First-principles data

According to OFR2, the point defect Ni_{Fe} in cubic FeZn6 [Fm-3m] (1 out of 4) (remark: doubtful: it includes the strain energy of another functional's geometry) has a ΔE_sub of -0.10 eV. At the PBEsol level, the point defect Ti_{Ta} (site 1 of 2) in tetragonal ordered Ta2W2.5Mo0.5 [P4/mmm] (1 out of 16) shows a ΔE_sub of 0.34 eV. At the HSE06 level, B substituting for C (6-fold site) in Al8C3N4 [R-3m] (1 in 9) shows a ΔE_sub of -0.38 eV. At the HSE06 level, the point defect Tl_{Al} in 2H-AgAlO2 (1 out of 8) shows a ΔE_sub of 8.37 eV. At the r²SCAN level, the point defect Si_{As} (site 1 of 2) in monoclinic In3PAsSb [Pm] (1 out of 4) shows a ΔE_sub of 1.52 eV. At the r²SCAN level, the point defect Au_{Mg} in tetragonal ordered Mg0.5Cd0.5S [P-4m2] (1 out of 8) shows a ΔE_sub of 4.44 eV. According to r2SCAN+D3(BJ), the point defect Bi_{Ge} in monoclinic Zr2TiGeO8 [P2] (1 out of 4) (remark: doubtful: it includes the strain energy of another functional's geometry) has a ΔE_sub of 2.91 eV. At the HSE06 level, the point defect Al_{Sn} (site 2 of 2) in tetragonal ordered Sn0.375Si0.625 [P-4m2] (1 out of 12) (remark: doubtful: it includes the strain energy of another functional's geometry) shows a ΔE_sub of 0.33 eV. At the HSE06 level, the point defect Ag_{Sn} in monoclinic CaSn2Br6 [C2/m] (1 out of 6) (remark: doubtful: it includes the strain energy of another functional's geometry) shows a ΔE_sub of 1.78 eV. According to PBEsol, the point defect Hf_{Ba} (site 1 of 3) in trigonal Ba5Ta4O15 [P-3m1] (1 out of 5) has a ΔE_sub of 4.00 eV. At the r²SCAN level, Sn substituting for Ga (next to 3 As and 1 P) in Ga3Al3P2As4 [Pmm2] (1 in 6) shows a ΔE_sub of 1.86 eV. According to r²SCAN, the point defect Pb_{In} (4-fold site) in orthorhombic Sr2Zn4In3Ge [C222] (1 out of 9) has a ΔE_sub of 0.20 eV. At the r²SCAN level, the point defect Ta_{Ti} (11-fold site) in trigonal Ti2As [P31m] (1 out of 18) shows a ΔE_sub of 0.90 eV. At the r2SCAN+SOC level, Zn substituting for Hg (site 1 of 3) in Cd5Hg3Se4Te4 [Pm] (1 in 6) (remark: doubtful: it includes the strain energy of another functional's geometry) shows a ΔE_sub of -0.80 eV. According to HSE06, the point defect Si_{Al} (site 2 of 4) in orthorhombic InAl4PAs4 [Imm2] (1 out of 20) (remark: doubtful: it includes the strain energy of another functional's geometry) has a ΔE_sub of 2.37 eV. At the PBEsol level, La substituting for Sr in SrCaGe [P31m] (1 in 9) shows a ΔE_sub of 0.16 eV.